Within r2SCAN, VMo2Si2C5 [P3m1] is found to have a reflectance at 589 nm of 40.93 %, a refractive index at 589 nm of 2.328, an extinction coefficient at 589 nm of 2.165, a refractive index at 193 nm of 1.865 and an extinction coefficient at 193 nm of 1.875. Al2 La1 O6 Y1 [#164] was studied in evGW0+BSE, where its reflectance at 589 nm equals 10.01 % and its refractive index at 589 nm equals 1.925. InAl2GaAs2Bi2 [Cm] was studied in SCAN+rVV10, where its reflectance at 589 nm equals 42.37 %, its refractive index at 589 nm equals 4.338, its extinction coefficient at 589 nm equals 1.271, its refractive index at 193 nm equals 0.982 and its extinction coefficient at 193 nm equals 2.365. Within r2SCAN, Ir3 Re2 Zn1 [#123] is found to have a reflectance at 589 nm of 61.28 %, a refractive index at 589 nm of 4.085, an extinction coefficient at 589 nm of 4.042, a refractive index at 193 nm of 1.453 and an extinction coefficient at 193 nm of 2.510.